C20H10Cl2N2O2 [P-1]
functional: r²SCAN+rVV10
electrons per atom (filled shells, N 2p): 3.5
band centre from the valence band top (filled shells, N 2p): -6.64 eV
electrons per atom (filled shells, Cl 3p): 5.1
band centre from the valence band top (filled shells, Cl 3p): -3.84 eV

RaV₂O₆ [C222, no. 21]
functional: DFT (r2SCAN)
electrons per atom (filled shells, V 3d): 2.9
band centre from the valence band top (filled shells, V 3d): -2.95 eV
electrons per atom (filled shells, O 2p): 4.8
band centre from the valence band top (filled shells, O 2p): -1.93 eV

Ba₆PTe₂I₃ [C2/m, no. 12]
functional: r²SCAN+rVV10
electrons per atom (filled shells, Te 5p): 5.4
band centre from the Fermi level (filled shells, Te 5p): -3.55 eV
electrons per atom (filled shells, I 5p): 5.7
band centre from the Fermi level (filled shells, I 5p): -5.50 eV

CdIn₄As₄S [R3m, no. 160]
functional: r²SCAN+rVV10
electrons per atom (filled shells, Cd 4d): 10
band centre from the valence band top (filled shells, Cd 4d): -8.60 eV
electrons per atom (filled shells, In 5s): 1.0
band centre from the valence band top (filled shells, In 5s): -6.03 eV
electrons per atom (filled shells, In 5p): 1.7
electrons per atom (filled shells, As 4s): 1.5

HfZrMnIr [F-43m]
functional: DFT (r2SCAN)
electrons per atom (filled shells, Ir 5d): 7.9
band centre from the Fermi level (filled shells, Ir 5d): -4.00 eV

Fe3Ni12Cu [P4/mmm]
functional: DFT (r2SCAN)
electrons per atom (filled shells, Fe 3d): 6.6
band centre from the Fermi level (filled shells, Fe 3d): -3.72 eV
electrons per atom (filled shells, Ni 3d): 8.8
band centre from the Fermi level (filled shells, Ni 3d): -2.36 eV
electrons per atom (filled shells, Cu 3d): 9.7
band centre from the Fermi level (filled shells, Cu 3d): -3.06 eV

Ba₂La₂MnW₂O₁₂ [R3̄m, no. 166]
functional: r²SCAN+U
electrons per atom (filled shells, Mn 3d): 5.1
band centre from the valence band top (filled shells, Mn 3d): -2.47 eV
electrons per atom (filled shells, W 5d): 2.9
band centre from the valence band top (filled shells, W 5d): -6.18 eV
electrons per atom (filled shells, O 2p): 4.9
band centre from the valence band top (filled shells, O 2p): -4.19 eV

K3Ta2BS11 [Cc]
functional: r²SCAN+rVV10
electrons per atom (filled shells, K 3p): 6.0
band centre from the valence band top (filled shells, K 3p): -12.94 eV
electrons per atom (filled shells, Ta 5d): 3.7
electrons per atom (filled shells, B 2p): 2.3
electrons per atom (filled shells, S 3p): 4.5
band centre from the valence band top (filled shells, S 3p): -2.52 eV

RbLi₄Ag₃F₁₂ [Im3̄, no. 204]
functional: DFT (r2SCAN)
electrons per atom (filled shells, Rb 4p): 5.9
band centre from the Fermi level (filled shells, Rb 4p): -7.87 eV
electrons per atom (filled shells, Ag 4d): 9.1
band centre from the Fermi level (filled shells, Ag 4d): -3.14 eV
electrons per atom (filled shells, F 2p): 5.6
band centre from the Fermi level (filled shells, F 2p): -3.28 eV

Cm₃Os₂O₁₀ [P1̄, no. 2]
functional: DFT (r2SCAN)
electrons per atom (filled shells, O 2p): 4.8
band centre from the Fermi level (filled shells, O 2p): -3.86 eV

CePt₂In [P6₃/mmc, no. 194]
functional: DFT (r2SCAN)
electrons per atom (filled shells, Ce 5d): 2.2
band centre from the Fermi level (filled shells, Ce 5d): -2.90 eV
electrons per atom (filled shells, Ce 4f): 1.1
band centre from the Fermi level (filled shells, Ce 4f): -0.50 eV
electrons per atom (filled shells, Pt 5d): 9.0
band centre from the Fermi level (filled shells, Pt 5d): -3.23 eV

Pt2ZrGa [P63/mmc]
functional: DFT (r2SCAN)
electrons per atom (filled shells, Ga 4p): 2.4
band centre from the Fermi level (filled shells, Ga 4p): -3.62 eV